Compound & Symmetry & Case & Theory & Remark & Result \\
\hline
missing O atom near the interface of noncrystalline SiO$_{2}$ with the β-Ga$_{2}$O$_{3}$($\bar{2}$01) surface & - & 5.1 Å into the amorphous SiO2 from interface 1, total charge 0, reaction: Si-Si + H2 → Si-H + H-Si & HISS + transition-state theory with a kT/h prefactor & one path at one site in one model; not checked against measurements & decadic logarithm of the ZPVE-corrected rate constant of the reverse reaction in s⁻¹ at 125 °C -22.2; decadic logarithm of the ZPVE-corrected rate constant of the reverse reaction in s⁻¹ at 400 °C -7.6 \\
β-trisilicon tetranitride & - & (Si$_{N}$ + Al$_{Si}$) complex, N site, CN = 3 (Si), d$_{avg}$ = 1.74 Å, M = 0 μB (q = 0), 1 μB (q = -1), metastable at q = 0 & HISS & a lower electronic state was found; one charge is never the lowest (negative U); the pair isn't bound at some charges; such values missed their lab check & photon energy of vertical emission on electron capture at charge 0, if radiative 1.75 eV; vertical photoionization energy for electron emission from charge state -1 4.51 eV; vertical photoluminescence energy for hole capture at charge -1 2.12 eV; vertical valence-band-to-defect transition energy, initial charge 0 4.87 eV \\
α-cristobalite SiO$_{2}$(101) with 4.9 Q³ silanols/nm² & - & C atom (in C6H8Ir; bonded to 2 H and 2 C; one of 2 alike) of the adsorbed product of the step O-H* + Ir(MeCp)(chd) → O-Ir(chd)* + MeCpH (chd = 1,3-cyclohexadiene), at a coverage of 0.61/nm² & HSE06 ΔSCF on r²SCAN+rVV10 geometries & its lab check passed, but had no case like this; the product may have lower forms & C 1s BE (vs. E$_{vac}$ of the adsorbate-free surface, one-point calibration to experiment) 290.40 eV \\
supported Nb_3 cluster on bare GaN(10$\bar{1}$0) & - & lowest-energy geometry found, no chemical reaction with the support & GGA-PBEsol & the same calculation in r2SCAN+rVV10 missed its lab check; the intact adatom is only metastable; the flat form isn't level & binding energy per atom relative to isolated adatoms (positive = bound) 0.44 eV \\
short-circuited Mo(110)/ZrO$_{2}$(001)/Mo(110) capacitor with a polar Pca2_1 film & - & 8 cation planes thick, bcc Mo strained to fit the film, abrupt single-domain model, polarization counted from cubic fluorite, with 1/2 O removed for each outermost cation at its top interface, polarized toward the top interface, planes counted from the interface that the polarization points away from & r²SCAN+rVV10 & not checked against measurements & average cation Bader charge in cation layer 7 2.67 e; average cation Bader charge in cation layer 8 2.07 e \\
bare Ir(111) & - & O atom (bonded to H and Si, and to Ir of the surface) of intact adsorbed SiMe3(OH), coverage 0.98 per nm² & PBEsol ΔSCF on r²SCAN+rVV10 geometries & not checked against measurements & core-level O 1s binding-energy shift (relative to O bonded to H and Si in gaseous SiMe3(OH), after adding the adsorbate-free surface's work function) -0.35 eV \\
amorphous In-Ga oxide (In:Ga = 2:1) & - & O atom (bonded to 3 In and 1 Ga at 1.86 to 2.39 Å), defect-free, quenched sample 8 & HSE06 on r²SCAN geometries & such values missed their lab check; a learned potential made the glass & ¹⁷O quadrupolar coupling constant C_Q 3.87 MHz \\
diamond cubic elemental silicon & Fd$\bar{3}$m & (O$_{i}$ + In$_{Si}$) complex, net magnetization 1 μB (q = 0), 0 μB (q = -1) & HSE06 & the pair isn't bound at some charges; one vibration describes it poorly; from an extrapolated curve; such barriers missed their lab check, and real ones can be far lower & Marcus barrier for electron capture in charge state 0 0.17 eV; height of the crossing point above the initial-state minimum in the configuration coordinate diagram, hole capture at q = -1 0.02 eV; hole capture barrier from Marcus theory (initial charge state -1) 0.00 eV \\
anatase (titanium(IV) oxide) & - & (Y$_{Ti}$ + N$_{O}$) complex, charge -1, spin 1/2, about C2v symmetry, nucleus: Ti with 5 O at 1.92 to 1.99 Å and 1 N at 1.97 Å, 1.97 Å from the atom with the most spin, mean of 2 alike & PBEsol on HSE06 geometries & this charge is never the stable one & ⁴⁷Ti Fermi contact term a$_{iso}$ 3.86 MHz; ⁴⁷Ti anisotropic hyperfine coupling b (A∥ = a + 2b) -0.31 MHz; nuclear quadrupole coupling constant C$_{Q}$ of ⁴⁷Ti -8.91 MHz; net unpaired spin inside the atomic Voronoi polyhedron -0.019 electrons \\
diffusion of the pair of substitutional Mg and a vacancy on Si sites along the (011) twin boundary in MnP-type NiSi & - & - & r²SCAN & not checked against measurements & E$_{m}$ along [100] 1.51 eV; E$_{m}$ along [01$\bar{1}$] 1.51 eV; lowest-direction migration energy relative to bulk 0.17 eV; migration barrier in the easiest direction minus the bulk's, plus the segregation energy -0.19 eV \\
HfO$_{2}$ + 6.25 at.% La (cation basis), orthorhombic Pbca, antipolar, with 1.56% of O sites empty to balance the dopant charge & - & on a (111) polar-phase template at -2% epitaxial strain, in its own energetically favored orientation, one Hf$_{30}$La$_{2}$O$_{63}$ quasirandom configuration & GGA-PBEsol & not checked against measurements & film energy relative to the polar orthorhombic phase (Pca2_1) film -6.1 meV per formula unit \\
amorphous Ga-Zn oxide (Ga:Zn = 1:1) & - & Ga atom (bonded to 4 O at 1.79 to 1.88 Å), defect-free, quenched sample 5 & HSE06 on r²SCAN geometries & such values missed their lab check; a learned potential made the glass & ⁷¹Ga C_Q -20.2 MHz \\
wet-etch step in which aqueous OH⁻ cleaves the SiC or SiCO model cluster SiF$_{3}$-CH$_{2}$CH$_{2}$SiH$_{3}$ at the Si-C bond & - & associative pathway, 3 additional explicit waters, etchant concentration 1 mol/L & ωB97M-V/SMD//B3LYP-D4 & this method missed its lab check; the change with temperature is unreliable & Δ‡G at 80 °C (greatest increase from the reactants or any preceding local minimum) 144.2 kJ mol⁻¹; log10 of the reaction rate per bond in 1/s from the Eyring equation at 80 °C with 1 M etchant -8.5 \\
hexagonal vanadium(III) nitride & P$\bar{6}$m2 & interstitial In diffusion & r²SCAN & - & Bader charge of In in the lowest-energy configuration 1.40 e; magnetic moment of In in the lowest-energy state 0.02 μ_B; defect-induced volume change upon relaxation, lowest-energy state 27.1 Å^3; minimum In-N distance in the ground state 2.17 angstrom; minimum In-V distance in the ground state 2.50 angstrom \\
gaseous InBr3(NHMe2) & - & name: tribromo(dimethylamine)indium & binary-encounter-Bethe (BEB) theory on G0W0 levels//ωB97X-D3(BJ) & not checked against measurements & σ$_{ion}$ (total, electron impact, 100 eV) 24.0 Å²; σ$_{ion}$ (total, electron impact, 200 eV) 18.7 Å²; σ$_{ion}$ (total, electron impact, 500 eV) 10.9 Å²; σ$_{ion}$ (total, electron impact, 1000 eV) 6.58 Å² \\
monoclinic hafnium(IV) oxide & - & (Cu$_{i}$ + Sn$_{Hf}$) complex, ground-state structure at each charge state q & HSE06 & not checked against measurements & shift of the defect formation energy on -1.5% hydrostatic volume change, q = +1, Fermi level pinned at the valence band maximum 125 meV; shift of the defect formation energy on +1.5% hydrostatic volume change, q = +1, Fermi level pinned at the valence band maximum -152 meV; formation energy at -2% (001) biaxial strain relative to the unstrained crystal, charge state +1, Fermi level at the valence band maximum 63 meV; formation energy at +2% (001) biaxial strain relative to the unstrained crystal, charge state +1, Fermi level at the valence band maximum -153 meV; formation energy change ΔE$_{form}$ at the VBM for defect charge +1 (uniaxial stress ∥ [100], -1% strain) 11 meV; formation energy change ΔE$_{form}$ at the VBM for defect charge +1 (uniaxial stress ∥ [100], +1% strain) -12 meV \\